{"compound": "CdAt2", "space_group": "P-3m1, no. 164", "method": "DFT-LDA", "hole mass (harmonic mean over directions) [m_e]": 0.543}
{"compound": "FePt2", "space_group": "I41/amd", "system": "(001) surface, 23.0 Å film", "method": "HISS", "remark": "doubtful: it includes the strain energy of another functional's geometry", "surface energy [J/m2]": 2.06}
{"compound": "Zn3WZr4", "space_group": "P4/mmm, no. 123", "method": "r2SCAN meta-GGA", "density of states within about 0.2 eV of the Fermi level [states/eV per atom]": 0.597}
{"compound": "IrTiP", "space_group": "P-62m, no. 189", "method": "DFT (PBEsol)", "elastic constant C44 [GPa]": 91.58, "Poisson's ratio (Hill average)": 0.319, "longitudinal speed of sound in a polycrystal [km/s]": 5.897, "transverse speed of sound in a polycrystal [km/s]": 3.042, "elastic Debye temperature [K]": 423.4}